Computed values

With r2SCAN, we obtain for a (210) slab of Os2TaHf3N [Fd-3m] a surface energy of 2.91 J/m². With r2SCAN, we obtain for a (100) slab of ordered Hg0.5Zn0.5GeP2 [I-42m] a surface energy of 0.70 J/m². Calculations on a (100) slab of WSn4Ti15O40 [P1] with r2SCAN yield a surface energy of 1.03 J/m². Calculations on a (010) slab of BiPd2IrSbTe [Pnma] with PBEsol yield a surface energy of 0.87 J/m². With PBEsol, we obtain for the (211) surface of ScW3B4 [Amm2] a surface energy of 2.95 J/m². Calculations on a (11-20) slab of GaZn7Mg6Te7Se7 [R3] with r2SCAN yield a surface energy of 0.51 J/m². With r2SCAN, we obtain for a (001) slab of BeCu2GeSe4 [I-42m] a surface energy of 0.48 J/m². With r2SCAN, we obtain for the (11-20) surface of Be4Si3BC3N [R3m] a surface energy of 2.37 J/m². Calculations on the (331) surface of antifluorite Li2Te [Fm-3m] with r2SCAN+rVV10 yield a surface energy of 0.43 J/m². With r2SCAN, we obtain for a (041) slab of RuYSi2 [Cmcm] a surface energy of 1.57 J/m². With r2SCAN, we obtain for a (10-17) slab of Au2Zr3N2 [R-3m] a surface energy of 1.25 J/m². Calculations on a (10-10) slab of PdCa2 [P-62m] with r2SCAN yield a surface energy of 0.51 J/m². Calculations on a (01-1) slab of InCu15LiB15S32 [P1] with r2SCAN (remark: may be polar) yield a surface energy of 0.35 J/m². With r2SCAN, we obtain for a (110) slab of AlLaSrSiO6 [F-43m] a surface energy of 1.55 J/m². With r2SCAN, we obtain for the (110) surface of MgRhGa2 [Cmcm] a surface energy of 1.21 J/m². With r2SCAN, we obtain for the (10-2) surface of Li3Ca2PN4 [P21/m] a surface energy of 0.91 J/m². With r2SCAN, we obtain for the (211) surface of CsCl-type MgRh [Pm-3m] a surface energy of 1.93 J/m². Calculations on a (20-1) slab of monoclinic GaTe [C2/m] with r2SCAN yield a surface energy of 0.03 J/m². With r2SCAN, we obtain for a (011) slab of Al4ZnNb10 [P2/m] a surface energy of 2.33 J/m². Calculations on a (100) slab of cochromite (Cr2CoO4) with r2SCAN yield a surface energy of 1.75 J/m². With r2SCAN, we obtain for a (101) slab of ordered In0.5Ga0.5N [P-4m2] (remark: may be polar) a surface energy of 1.82 J/m². Calculations on a (011) slab of CuSe2O7 [C2/c] with r2SCAN+U+rVV10 yield a surface energy of 0.41 J/m². Calculations on a (010) slab of VSr2O4I [Pbcm] with r2SCAN (remark: perhaps lowered by a distortion) yield a surface energy of 0.45 J/m². Calculations on the (0001) surface of MgSc2SnO6 [R-3] with r2SCAN yield a surface energy of 1.09 J/m². Calculations on a (102) slab of CuBiOTe [P4/nmm] with r2SCAN yield a surface energy of 0.33 J/m². With r2SCAN, we obtain for a (0001) slab of InIrRuHf [P63mc] a surface energy of 1.48 J/m². Calculations on a (001) slab of Ca3CsO [Amm2] with r2SCAN yield a surface energy of 0.08 J/m². Calculations on a (102) slab of Os2ThP2 [Pnma] with r2SCAN yield a surface energy of 1.80 J/m². With r2SCAN, we obtain for the (012) surface of Y9Hf10N20 [P-1] a surface energy of 1.38 J/m². Calculations on a (110) slab of AlGaHfGe [I-4m2] with r2SCAN yield a surface energy of 1.03 J/m². With r2SCAN, we obtain for a (11-20) slab of Sc3YC3 [R3c] a surface energy of 2.11 J/m². With r2SCAN, we obtain for a (001) slab of Rh6FeB3 [Cm] a surface energy of 2.18 J/m².